DFT results

At the HSE06 hybrid DFT level, gadolinium replacing gallium (Gd_Ga) in ZB GaAs (remark: this charge state isn't settled) shows a d_NN(Gd–As) at q = +2 of 2.79 Å, a displacement of Gd from the lattice site in charge state +2 of 1.06 Å, a d_NN(Gd–As) at q = 0 of 2.67 Å and a displacement of Gd from the lattice site in charge state 0 of 1.16 Å.